r2SCAN run on RbNa2PuF6 (R3) finished: ΔE to next VB (same spin) = 0.14 eV
r2SCAN+U run on SrCa3Mn3TiO12 (Amm2) finished: ΔE to next VB (same spin) = 0.00 eV
r2SCAN run on barium iridium oxide (Ba3IrO6) (P4/mnc) finished: ΔE to next VB (same spin) = 0.00 eV
r2SCAN+U run on Sr3TiV2O9 (C2) finished: ΔE to next VB (same spin) = 0.00 eV